First-principles data

single Bi atom on freestanding monolayer 1H-WS2 with an O_S substitutional defect in the upper face | rev-vdW-DF2 on r2SCAN+rVV10 geometries (remark: the same calculation in r2SCAN+rVV10 missed its lab check) | adsorption energy at the most stable site, relative to the isolated atom (positive = bound) 0.44 eV | ΔETS for atom permeation, referenced to the gas-phase atom 8.04 eV | energy relative to an adatom on the pristine sheet at its deepest site -0.11 eV | energy relative to an adatom on the pristine sheet at the transition state for passing through 8.37 eV
one Cd atom on free-standing monolayer 1H-WS2 with a vacancy of one W and three of its S neighbours (cut from the upper face) | RPBE on r2SCAN+rVV10 geometries (remark: the same calculation in r2SCAN+rVV10 missed its lab check) | adsorption energy at the most stable site, relative to the isolated atom (positive = bound) -0.02 eV | ΔETS for atom permeation, referenced to the gas-phase atom 0.61 eV | energy relative to an adatom on the pristine sheet at its deepest site -0.13 eV | energy relative to an adatom on the pristine sheet at the transition state for passing through 0.46 eV
cubic Mo [Im-3m, No. 229], interstitial N-N pair, supercell of 108 sites, pair distance 3.68 Å, 1 shared host neighbour, each N with 6 neighbouring Mo | PBEsol on rescaled r2SCAN geometries (remark: not checked against measurements; the interaction reaches far, so further shells and periodic images may matter) | binding energy Eb (positive values indicate an attractive interaction) 0.325 eV
hexagonal Ru [P63/mmc, No. 194], Mg_Ru-C_i pair, 96-site supercell, pair separation 2.11 Å, 4 common host neighbors, C coordinated by 5 Ru | PBEsol on rescaled r2SCAN geometries (remark: not checked against measurements; the interaction reaches far, so further shells and periodic images may matter) | binding energy Eb (positive values indicate an attractive interaction) 0.321 eV